DFT results

Crystal & Space group & Case & Method & Remark & Result & measured \\
\hline
Ta3PbS6 & P63/mcm & niobium substituting for tantalum (Nb(Ta)) (site 1 of 2), 1 in 12 & GGA-PBEsol & - & energy of substitution -0.13 eV & - \\
scheelite-type LuVO4 & I41/a & C substituting for O, 1 in 16 & PBEsol+DMFT & - & maximum dynamically screened moment of a d shell in the paramagnetic state 0.178 Bohr magnetons; largest unscreened (instantaneous) d-shell local moment 1.514 Bohr magnetons & - \\
CoPt5Cu4(110) surface & P4/mmm & 7.7 Å film & r²SCAN & - & work function φ 5.18 eV & - \\
SrCaSn(110) surface & F-43m & 13.6 Å film & SCAN & doubtful: it includes the strain energy of another functional's geometry & γ_surf 0.63 J/m² & - \\
CdHg2Zn2Se5(11-20) surface & R3m & 8.4 Å film & HISS & - & electron affinity χ 4.18 eV & - \\
CaIr2Sn2 & P4/nmm & neutral tin antisite on the iridium site (Sn(Ir)) (5-fold site), 30-atom cell & HSE & - & average DOS within approximately ±0.4 eV of the Fermi level 0.312 states/eV per atom & - \\
WMoSeTe3 & Pmn21 & two-dimensional (2D) nanosheet, 1 layer & SCAN & doubtful & E_vac − E_VBM 5.16 eV & - \\
HfNbMnCo & F-43m & neutral manganese monovacancy (V(Mn)), 32-atom cell, from the pure elements & GGA-PBEsol & - & formation enthalpy 1.06 eV & - \\
Y2CuNi3Ge4 & P-4m2 & neutral germanium monovacancy (V(Ge)) (site 2 of 3), 30-atom cell & r2SCAN+rVV10 & - & average DOS within approximately ±0.4 eV of the Fermi level 0.485 states/eV per atom & - \\
NbSnS3Se & Pm & - & HSE03 & - & computed band gap 0.00 eV & - \\
CuI2O6 & P21/m & neutral copper monovacancy (V(Cu)), 36-atom cell & r2SCAN+rVV10 & - & net spin magnetisation per cell 1 Bohr magnetons; maximum site-projected spin moment 0.783 Bohr magnetons & - \\
Y3Sn7 & Cmmm & - & MS0 & - & average DOS within approximately ±0.2 eV of the Fermi level 0.383 states/eV per atom & - \\
La5AgS8 & I-4 & - & GGA-PBEsol & - & computed width of the largest electronic gap close to EF 1.373 eV; computed E_gap (HOMO-LUMO) 1.373 eV & - \\
InAu2Sb(11-20) surface & R-3m & 10.4 Å film & optB88-vdW & - & work function φ 4.48 eV & - \\
Co7Pd2Ni & P3m1 & copper substituting for cobalt (Cu(Co)) (site 4 of 7), 3.57% Cu & GGA-PBEsol & - & average DOS within approximately ±0.4 eV of the Fermi level 0.977 states/eV per atom; spin polarization near EF -62.12 %; net spin magnetisation per cell 50.89 Bohr magnetons; maximum site-projected spin moment 1.818 Bohr magnetons & - \\
Nb4MnFe3 & Im-3m & - & HISS & - & net magnetization 0.53 μ_B/atom & - \\
CoPS(010) surface & Pmn21 & 17.5 Å film & LDA & - & work function φ 5.36 eV & - \\
Ga4TeSe2S & P2/m & - & rev-vdW-DF2 & - & orientationally averaged effective hole mass (harmonic average) 0.218 m0 & - \\
Cs2TeCl4Br2(100) surface & I4/mmm & 7.5 Å film & LDA & - & computed lowest direct bandgap 2.790 eV & - \\
orpiment (As2S3) & - & bromine substituting for sulfur (Br(S)) (site 1 of 3), 2.78% Br & HSE06+D3(BJ) & - & computed width of the largest electronic gap close to EF 1.775 eV; computed E_gap (HOMO-LUMO) 0.000 eV & undoped As2S3 (orpiment, P21/c): band gap = 2.6 eV (approximate) \\
MgH4O2I2 & C2/m & Se substituting for I, 1 in 6 & GGA-PBEsol & - & energy of substitution 2.29 eV & - \\
Ir2AuTe4 & Fd-3m & bromine substituting for tellurium (Br(Te)), 1 in 32 & LDA & - & average DOS within approximately ±0.4 eV of the Fermi level 0.383 states/eV per atom & - \\
Sr2Ga3 & Cmcm & - & PET-OMAD-S (machine-learned potential) & - & Voigt–Reuss–Hill shear modulus 22.12 GPa; Hill Young's modulus EH 54.46 GPa; ν_VRH 0.231; polycrystalline longitudinal sound velocity 3.663 km s⁻¹; shear sound speed (polycrystalline) 2.166 km s⁻¹; elastic Debye temperature θD 237.9 K & - \\
IrP2 & P21/c & (010) surface, 5.8 Å film & PET-OMAD-S (machine-learned potential) & - & γ_surf 1.85 J/m² & - \\